Computed values

* Ga segregated at the Σ5 (310)[001] symmetric tilt grain boundary in fcc Cu, substituting on the most open Cu site, one solute atom per 0.81 nm²: r2SCAN (remark: this method missed its lab check) impurity segregation energy with respect to the substitutional position in bulk Cu (negative = attractive) -0.15 eV